C (space group Fd-3m), Al on C's site next to interstitial H, net spin 0 μB at charge 0 and 1 μB at charge -1 / DD-r2SCAN (remark: the pair isn't bound at some charges; such values missed their lab check) / relaxation energy (charge 0, from the geometry of charge -1): 1.77 eV
HCO on Rh(100) / RPBE//rev-vdW-DF2 (remark: the same calculation in rev-vdW-DF2 missed its lab check) / formation energy (against CH4(g), H2O(g) and H2(g)): 1.55 eV
V-doped Cu Σ5 (210)[001] symmetric tilt grain boundary (fcc), area per solute atom of 0.86 nm² / RPBE (remark: only its sign in r2SCAN was checked against measurements) / Rice-Wang change in the work of separation per solute atom (negative if embrittling) (solute left where the cleavage finds it): 0.66 eV
bixbyite In2O3 (space group Ia-3), Tc on In's site, on the In site with 6 O neighbours at a mean 2.18 Å, net spin 2 μB at charge +2 and 3 μB at charge +1, in a metastable form at charge +2 / DD-r2SCAN / mass-weighted displacement ΔQ between the charge states (+2/+1): 1.68 amu^½ Å / largest displacement of an atom between the charge states (+2/+1): 0.14 Å
cubic BAs (space group F-43m), Y on B's site, charge +2, Y relaxed off the site, no free-carrier scattering, 1e20 defects/cm³ / r2SCAN + T-matrix and Boltzmann transport (remark: this method missed its lab check on dopants that give free carriers; rough, as its electronic state depends on the k-points; sensitive to a small gap between the defect's levels) / mean phonon-defect scattering rate (1.5 THz): 6.4 ns⁻¹ / mean phonon-defect scattering rate (2 THz): 370 ns⁻¹ / mean phonon-defect scattering rate (3 THz): 89 ns⁻¹ / mean phonon-defect scattering rate (4 THz): 140 ns⁻¹ / mean phonon-defect scattering rate (6 THz): 100 ns⁻¹ / mean phonon-defect scattering rate (8 THz): 120 ns⁻¹
MoO2(acac)2 adsorbed on Mo(110) precovered with 1.7 acac per nm², 1.75 nm² cell, acac: acetylacetonate / RPBE//rev-vdW-DF2 (remark: the same calculation in rev-vdW-DF2 missed its lab check on clean surfaces; the search may have missed a lower arrangement of the layer) / adsorption energy (negative if bound): -1.21 eV
Al(Me-amd) adsorbed on Al/Cu-terminated η2-CuAl(001) (axes b < c < a), Me-amd: N,N'-dimethylacetamidinate / rev-vdW-DF2 / Al-C bond length within the adsorbate: 2.54 Å / C-C bond length within the adsorbate: 1.52 Å
α-Ga2O3 (R-3c) with F on 1.04% of the O sites (6.5×10²⁰ cm⁻³), periodic array of neutral dopants, at the undoped r2SCAN lattice, no spin-orbit coupling / TASK on r2SCAN geometries (remark: not checked against measurements) / dopant scattering potential for electrons (rms matrix element times cell volume, between states 0.59 Å⁻¹ apart and 1.04 eV from the band edge): 42 eV Å³
HfO2 in the polar orthorhombic Pca2_1 structure with Al replacing 3.12% and Sc replacing 3.12% of the cations, charge-balanced by vacancies on 1.56% of the O sites, stress-free, one Hf30AlScO63 SQS, monodomain, 1 = long axis, 3 = polarization direction with fluorite as the nonpolar reference / r2SCAN+rVV10 (remark: not checked against measurements) / piezoelectric constant e33: -1.49 C/m² / piezoelectric constant e31: -1.34 C/m² / piezoelectric constant e32: -1.28 C/m² / piezoelectric constant e15: -0.15 C/m² / piezoelectric constant e24: 0.59 C/m²
the aqueous cleavage of the Si-N bond of SiF3-N(SiH3)2 (a cluster model of silicon nitride) by HF2⁻, 6 further explicit waters, etchant at 1 mol/L, associative path / r2SCAN-D4/SMD//B3LYP-D4 (remark: this method missed its lab check) / Gibbs energy of the reactant complex relative to the separated reactants (25 °C): 30.6 kJ/mol / Gibbs energy of the first intermediate relative to the separated reactants (adduct, 25 °C): -23.7 kJ/mol / Gibbs energy of the second transition state relative to the separated reactants (Si-F forms and H transfer, 25 °C): 4.5 kJ/mol / Gibbs energy of the second intermediate relative to the separated reactants (adduct, 25 °C): -30.2 kJ/mol / Gibbs energy of the third transition state relative to the separated reactants (2 H transfers, 25 °C): -14.9 kJ/mol / Gibbs energy of the third intermediate relative to the separated reactants (adduct, 25 °C): -60.7 kJ/mol
am-Ga2O3, O atom (neighbours Ga at 1.89 Å (which has 4 O), Ga at 1.93 Å (4 O), Ga at 1.98 Å (4 O); 2.02 Å from the defect) at an O vacancy (charge +2; the missing O was bonded to 3 Ga; nearest metals Ga at 2.3 Å, Ga at 2.3 Å, Ga at 2.5 Å, Ga at 3.1 Å and Ga at 3.1 Å) / HSE06 on r2SCAN geometries (remark: such values missed their lab check; a learned potential made the glass) / quadrupole coupling C_Q of ¹⁷O: 5.34 MHz / field-gradient asymmetry η: 0.61
InGaZnO4, O recoil, layered Ga/Zn-ordered structure (b < a < c), PKA bonded to 3 In and 1 Zn, 182-atom supercell at 0 K, recoil about 3° off [100], 60° from aiming at a bonded neighbour, passing 0.9 Å from the In atom 3.9 Å ahead, one trajectory after a 14.3 eV recoil / r2SCAN molecular dynamics / kinetic energy of the struck atom (at 2.57 fs): 13.76 eV / kinetic energy of the struck atom (at 4.29 fs): 13.00 eV / kinetic energy of the struck atom (at 6.02 fs): 12.10 eV / kinetic energy of the struck atom (at 8.72 fs): 10.73 eV / kinetic energy of the struck atom (at 12.56 fs): 8.88 eV / kinetic energy of the struck atom (at 19.03 fs): 5.47 eV
oxygen vacancy with incorporated selenium near the interface between amorphous SiO2 and the amorphous InGaZnO4 beneath it, at a depth of 0.8 Å in amorphous InGaZnO4 from interface 1 / r2SCAN (remark: one site in one model; the glass itself may hold the carrier; includes a wider rearrangement of the stack; the same calculation in HSE06 missed its lab check) / transition level above valence band of amorphous InGaZnO4 (+4/+3): 0.53 eV / transition level above valence band of amorphous InGaZnO4 (+3/+2): 0.64 eV
zinc-blende ZnS(110), with one H2S for each top Zn, a third of them split into SH and H, band of the Mo-O stretch of O bonded to Mo (the higher in wavenumber of 2 such; one mode per cell) at the reacting site after the step S-H* + MoO2Cl2 → S-MoO2Cl* + HCl, 1.2 nm² cell / PBEsol (remark: not checked against measurements; the product may have lower forms) / infrared intensity (per cell, field normal to the surface): 60 km/mol
amorphous In-Ga-Zn oxide (In:Ga:Zn = 2:3:1), In atom (neighbours O at 2.09, 2.09, 2.11, 2.15, 2.23 and 2.61 Å; nearest metal Ga at 3.23 Å), defect-free, quenched sample 7 / HSE06 ΔSCF on r2SCAN geometries (remark: not checked against measurements; a learned potential made the glass) / core-level In 3d binding-energy shift (relative to its element's mean in the defect-free film): -0.26 eV
elementary step Ni(CH2CHCH2)2* → Ni(CH2CHCH2)(CH2CCH2)* + H* on NiSi2(111) (Si termination) with CH3 pre-adsorbed at 5.2 per nm², 1.15 nm² of surface per periodic cell / r2SCAN+rVV10//rev-vdW-DF2 (remark: the same calculation in rev-vdW-DF2 missed its lab check on clean surfaces' barriers; the surface itself rearranges) / activation barrier from the adsorbed reactant: 1.72 eV / energy of the transition state relative to the gas-phase reactant: -0.19 eV